DFT results

## W segregated to a substitutional site at the Σ5 (310)[001] STGB in fcc Cu, one W per 0.20 nm² of grain boundary, 0 K tensile test along the boundary normal without Poisson contraction, 40-site bicrystal, smallest width 3.6 Å, boundary separation 12 Å, strain referenced to the pristine bicrystal length, tensile positive
DFT-r2SCAN results
σn at ε = 18%: 21.3 GPa
σn at ε = 19.5%: 21.9 GPa

## bulk fcc Ir without defects, minimal cell that admits no slip, under tension along the (331) plane normal at 0 K, no transverse strain or shear, positive stress means tension
DFT-r2SCAN results
σn at ε = 0%: 0.0 GPa
σn at ε = 3%: 18.8 GPa
σn at ε = 6%: 31.9 GPa
σn at ε = 9%: 40.4 GPa
σn at ε = 12%: 45.0 GPa
σn at ε = 15%: 47.1 GPa

## Ga substituting for Ag at the Σ9 (221)[1-10] symmetric tilt grain boundary in fcc Ag, one Ga atom per 0.51 nm² of boundary, pulled along its normal at 0 K with the lateral lattice held, 80-site bicrystal 5.8 Å across at its narrowest with boundaries 14 Å apart, strain counted from the clean bicrystal's length, tension positive
DFT-PBEsol results
remark: not fully relaxed; a rearranged structure's, as it has already given way in part
σn at ε = 16.5%: 5.9 GPa
σn at ε = 18%: 6.1 GPa

## interstitial B at the Σ9 (221)[1-10] symmetric tilt grain boundary in CsCl-type NiAl, one B per 0.25 nm² of grain boundary, 0 K tensile test along the boundary normal without Poisson contraction, 56-site bicrystal, smallest width 4.0 Å, boundary separation 14 Å, strain referenced to the pristine bicrystal length, tensile positive
DFT-r2SCAN results
remark: a lower structure of the boundary may exist; not fully relaxed; a rearranged structure's, as it has already given way in part
σn at ε = 27%: 12.7 GPa
σn at ε = 30%: 11.5 GPa

## interstitial O at the (11-21)[1-100] symmetric tilt grain boundary in hcp Ti, one O per 0.25 nm² of grain boundary, 0 K tensile test along the boundary normal without Poisson contraction, 36-site bicrystal, smallest width 5.1 Å, boundary separation 13 Å, strain referenced to the pristine bicrystal length, tensile positive
DFT-PBEsol results
remark: a lower structure of the boundary may exist; the cell's two boundaries interact; the boundary hardly binds this guest, so it's unlikely to reach this coverage
σn at ε = 0%: -1.4 GPa
σn at ε = 3%: 3.9 GPa
σn at ε = 6%: 8.1 GPa
σn at ε = 9%: 11.0 GPa
σn at ε = 12%: 13.6 GPa
σn at ε = 15%: 15.6 GPa

## the Σ3 (111)[1-10] symmetric tilt grain boundary in fluorite CoSi2, pulled along its normal at 0 K with the lateral lattice held, 30-site bicrystal 3.8 Å across at its narrowest with boundaries 15 Å apart, 450 eV cutoff, strain counted from the clean bicrystal's length, tension positive
DFT-PBEsol results
remark: a lower structure of the boundary may exist; the cell has a further fault beside this boundary
σn at ε = 0%: -0.4 GPa
σn at ε = 3%: 9.1 GPa
σn at ε = 6%: 16.9 GPa
σn at ε = 9%: 22.8 GPa
σn at ε = 12%: 26.4 GPa
σn at ε = 15%: 28.9 GPa

## Σ11 (332)[1-10] symmetric tilt grain boundary in bcc Mo, tension ⊥ GB, T = 0 K, fixed lateral cell, 38-site bicrystal, min. width 4.5 Å, GB–GB distance 13 Å, E_cut 450 eV, ε vs. clean bicrystal length, tension > 0
DFT-PBEsol results
remark: not fully relaxed
σn at ε = 15.75%: 15.3 GPa
σn at ε = 16.5%: 18.5 GPa
σn at ε = 18%: 20.0 GPa